compound	symmetry	functional	result
orthorhombic Ga2Au3Ba	Pnma	r²SCAN	calculated density 10.90 g/cm³; ΔE vs. competing phases -12 meV atom⁻¹; E_coh 3.58 eV/atom; Fermi-level density of states 0.49 per eV per atom
cubic Zn3MgS4	P-43m	r2SCAN+rVV10	calculated density 3.60 g/cm³; ΔE vs. competing phases 27 meV atom⁻¹; E_coh 3.52 eV/atom
ThCo5	P6/mmm	r²SCAN	calculated density 10.31 g/cm³; E_coh 4.96 eV/atom
cubic WNb3	Fm-3m	r2SCAN+rVV10	calculated density 11.16 g/cm³; ΔE vs. competing phases 10 meV atom⁻¹; E_coh 7.20 eV/atom; Fermi-level density of states 1.05 per eV per atom